At the RPBE-D3(0) on r²SCAN+rVV10 geometries level, one Ar atom on free-standing monolayer h-BN with a single B vacancy (in its physisorption well) shows a total m_spin of 1 μ_B, a size of the largest atomic moment that opposes the main one (in its PAW sphere) of 0.43 μB and a size of the largest atomic moment (in its PAW sphere) of 0.53 μB. At the harmonic transition-state theory on r²SCAN+rVV10//rev-vdW-DF2 level, the reaction MoO(NH3)* → MoO(NH2)* + H* on Mo/N-terminated β-Mo2N(001) (remark: the same calculation in rev-vdW-DF2 missed its lab check on barriers) shows a log10 k_fwd (s⁻¹) at 200 °C of 9.2, a log10 k_fwd (s⁻¹) at 300 °C of 9.8, a log10 k_fwd (s⁻¹) at 400 °C of 10.1 and a common logarithm of the rate constant of the back reaction in s⁻¹ per site, at 300 °C and unit coverages of -2.5. According to DFT (r2SCAN), a Zn atom (bonded to 5 O; 3.56 Å from the defect) at an O vacancy (charge +2; the missing O was bonded to 1 In, 1 Ga and 2 Zn; nearest metals In at 2.4 Å, Zn at 2.5 Å, Zn at 2.8 Å, Ga at 3.0 Å and Ga at 3.3 Å) in amorphous 1:3:2 indium-gallium-zinc oxide (remark: not checked against measurements; a learned potential made the glass; without the cell's charged background, about 0.2 eV higher per unit of positive charge; with the core hole its sign may differ) has an initial-state Zn 1s core-level shift (CLS) from the mean Zn binding energy in the defect-free film of -0.14 eV and an initial-state Zn 1s core-level binding energy shift relative to the same atom in the defect-free structure of 0.02 eV. At the r²SCAN-D4/SMD//B3LYP-D4 level, aqueous Si-Cl bond breaking on post-halogen-etch Si (Si(SiH3)3-Cl cluster) with H3PO4 as the attacking species (microsolvated by 3 extra waters, 1 mol/L etchant, associative route) (remark: this method missed its lab check; no saddle was found, so a constrained structure stands in for it) shows a ΔG‡(TS2) with respect to the separated reactants for Si–Cl bond scission at 25 °C of 70.6 kJ/mol. At the HSE06-D3//r²SCAN+rVV10 level, EtOH adsorbed on 4H-SiC(0001), with one OH on each top Si atom (non-dissociative adsorption, θ = 1.02 nm⁻²) (remark: not checked against measurements; an idealized termination) shows an Ead (negative values indicate attraction to the surface) of -0.54 eV. At the PBE0-D3(BJ) level, gaseous Si(CH3)3(N(C(CH3)(NCH3))(CH3)) shows a d_min(C-H) of 1.090 Å, a r_max(C–H) of 1.10 Å, a d_min(C-N) of 1.280 Å, a r_max(C–N) of 1.45 Å, a C-C distance of 1.50 Å and a Si-N bond length of 1.78 Å. At the RPBE//r²SCAN+rVV10 level, the reaction Al(C2H5)2* + F* + C2H6(g) → Al(C2H5)3* + HF(g) at a top Al atom (originally bonded to 2 O and 2 F) on amorphous Al2O3 film surface carrying 7.2 fluorine atoms per nm² (A = 1.11 nm² per surface cell) (remark: not checked against measurements; a state may be metastable; one patch of a glass that a learned potential made; the surface is metastable, as it has a lower form) shows a ligand-uptake reaction energy of 3.45 eV. According to DD-PBE0, nitrogen incorporated in place of oxygen in the amorphous InGaZnO4 network (fourfold O site in the pristine host, with Zn at 1.97 Å and In at 2.06, 2.20 and 2.21 Å) (remark: a learned potential made the glass; not checked against measurements, and a related check on crystals missed; one site in one model) has a (−/+) thermodynamic transition level below the conduction band edge of 1.84 eV and a (−/+) thermodynamic transition level above the valence band edge of 1.49 eV. According to PBEsol + Boltzmann transport, Rh2Si (Pnma, no. 62) (remark: the same calculation in r2SCAN missed its lab check; the mean free path is too short for Boltzmann transport to be reliable) has a ρa(295 K), phonon-limited of 43.7 micro-ohm cm, a ρph along the b axis at 295 K of 55.1 micro-ohm cm, a ρph along the c axis at 295 K of 39.0 micro-ohm cm and a phonon-limited electrical resistivity at 295 K, averaged over directions of 45.0 micro-ohm cm. At the r²SCAN ΔSCF on r²SCAN+rVV10 geometries level, a C atom (bonded to 3 H and C; 2.3 Å above the adsorbate-free surface's top heavy atom) of intact adsorbed InEt3 on α-cristobalite SiO2(101) with 4.9 Q³ silanols/nm² (surface concentration Γ = 0.61 nm⁻²) (remark: its lab check passed, but had no case like this) shows a binding energy Eb of the carbon 1s level with respect to the vacuum level of the surface without adsorbates (calibrated to one measured line) of 289.97 eV. According to r²SCAN with half a core hole, an O atom (neighbours Ga at 1.82 Å (which has 4 O), Zn at 1.95 Å (5 O), Zn at 2.00 Å (4 O)) in amorphous 5:1:3 indium-gallium-zinc oxide (no defects, quench #4, broadening = 1 eV, energy calibrated to expt. ZnO peak) (remark: such values missed their lab check; a learned potential made the glass) has an O K-edge onset energy (σ = 0.25 Mb) of 531.86 eV, an O K-edge XAS centroid (528–548 eV) of 538.95 eV, a photon energy of the 1st of 3 absorption maxima at the oxygen K edge of 534.4 eV, an O K-edge photoabsorption peak location (no. 2 of 3) of 537.7 eV and a hν at O K-edge XAS peak 3 of 3 of 542.2 eV. According to DFT (LDA), a bilayer of MoSSe (S-Mo-Se from the bottom) in AbA AcA stacking (sites lettered from the bottom, anions in capitals) (remark: not checked against measurements) has a total energy relative to the AbA BaB configuration of 72.66 meV per unit cell, a distance from the top atomic plane of the lower layer to the bottom atomic plane of the upper layer of 3.667 Å and an electrostatic potential jump from the vacuum below to the vacuum above of 1371.1 mV. At the r²SCAN + Landauer transport level, N solutes at the asymmetric Σ75 52.2° (3 -4 0)/(2 -11 10) interface in fcc Cu (lowest configuration found in the search, areal density 8.34 solute atoms/nm²) (remark: this method missed its lab check on pure metals' clean boundaries; the solute changed the boundary's structure; a lower structure may exist) shows an excess specific resistance relative to the clean boundary of 0.876 fΩ m², a RA product of 1.07 fΩ m², a mean electron reflection probability of 55.6 % and a Landauer–Büttiker conductance per unit area of 0.5188 ×10¹⁵ S/m². At the r²SCAN+rVV10 level, charge-compensated Er-doped tetragonal ZrO2 (P42/nmc) with Er on 12.5% of cation sites and vacancies on 3.12% of O sites (fully relaxed Zr28Er4O62 supercell, one special quasi-random structure) (remark: not checked against measurements) shows a ⟨ε∞⟩ of 4.96. According to DFT (r2SCAN), the F_O–N_O complex in HfO4Zr (Pc, no. 7) (polar orthorhombic phase, Hf and Zr in alternate (001) planes, charge 0, on the O site with 2 Zr at 2.04 to 2.16 Å and 1 Hf at 2.13 Å and the O site with 2 Hf at 2.12 to 2.24 Å and 2 Zr at 2.15 to 2.26 Å, atom: F with 2 Zr at 2.12 to 2.33 Å, 1 Hf at 2.26 Å, 1 N at 2.53 Å and 3 O at 2.66 to 2.74 Å, part of the defect) has a ground-state Bader charge of F of -0.81 e. According to TASK on r²SCAN geometries, heavily Al-doped Si3Ge (P-4m2) with 2.08% substitution on the Si sublattice (7.5×10²⁰ cm⁻³) (ordered alloy, periodic array of neutral dopants, site beside 2 Si and 2 Ge, at the undoped r2SCAN lattice, site symmetry mm2, no spin-orbit coupling) (remark: not checked against measurements; another form is close in energy, and other methods may prefer it) has a root-mean-square matrix element for hole scattering by dopants, multiplied by the cell volume, at wavevector transfer 0.57 Å⁻¹ and 0.32 eV from the band edge of 85 eV Å³.